Compound	Space group	Case	Functional	E$_{vac}$ − E$_{VBM}$ [eV]
monoclinic LiCaGaN$_2$ (010) surface	P2$_1$/c	3.4 Å film	PBEsol+D3	3.90
tetragonal Al$_2$SiS (110) surface	I$\bar{4}$2d	7.8 Å film	WC	5.00
monoclinic SnBiSe$_3$ (010) surface	P2$_1$/m	4.0 Å film	PBEsol	4.65
trigonal NaNiO$_6$I (11$\bar{2}$0) surface	P312	9.9 Å film	HSE06	8.63